Computed values

## Ag3KLi2S3 (P6_3/mcm, No. 193)
r2SCAN+rVV10 results
formation energy: -0.75 eV/atom